* YIn3GaN5 [R3m]: PET-OMAD-S (machine-learned potential) formation energy per atom -0.38 eV per atom
* Y6InAgZn4 [I4/mmm]: r²SCAN mass density 5.979 g/cc, avg. NN distance rNN 3.104 Å, a-axis length 5.097 Å, cell parameter along the c axis 21.76 Å, average distance from Ag to its 8 nearest neighbors 3.201 Å, average distance from In to its 8 nearest neighbors 3.201 Å
* Ca2BiSb2 [Immm], +2.4% equibiaxial strain in (100), other strain components zero: r²SCAN (remark: without LO-TO splitting) top zone-centre optical mode 164 cm⁻¹
* ZrRhCuSn [F-43m]: rev-vdW-DF2 (remark: doubtful: it includes the strain energy of another functional's geometry) formation energy per atom -0.55 eV per atom
* Ta4Hf3NbC4 [P1]: GGA-PBEsol average distance from Hf to its 3 nearest neighbors 2.260 Å
* BaPdP [P63/mmc]: PET-MAD-S 1.6 (machine-learned potential) Voigt–Reuss–Hill shear modulus 28.98 GPa, modulus of elasticity (Hill average) 76.42 GPa, elastic tensor component C11 117.9 GPa, elastic tensor component C12 73.10 GPa, elastic tensor component C13 38.07 GPa, elastic tensor component C33 106.0 GPa
* TiFe2Co2Au [Imm2]: r²SCAN+rVV10 (remark: doubtful) calculated band gap 0.00 eV
* Y3PdAg2 [C2/m]: AM05 calculated band gap 0.00 eV
* Ni2CuAl [I4/mmm], biaxially strained by +1% in the (001) plane: mBEEF volume 11.2 Å^3/atom
* W4Mo [P-1]: HSEsol+SOC mean density of states in a window of roughly ±0.4 eV centred on EF 0.330 states/eV per atom
* BaMgGe [P4/nmm]: HISS calculated band gap 0.00 eV
* K2Na2HgAs2 [R-3m]: r²SCAN electron effective mass 0.26 mₑ
* stannite Ag2CdSnSe4, biaxially strained by +4.5% in the (110) plane: optB88-vdW energy relative to the unstrained structure 23.11 meV/atom, direction-averaged in-plane stress σip (positive for tension) 2.809 GPa
* HfNiCuIn [F-43m], biaxially strained by -3% in the (001) plane: GGA-PBEsol (remark: without LO-TO splitting) top zone-centre optical mode 196 cm⁻¹
* Ba2SrY [Pmmm]: TM calculated band gap 0.00 eV
* ScAlN2 [P4/mmm], biaxially strained by +1.2% in the (001) plane: r²SCAN calculated Eg (direct) 1.173 eV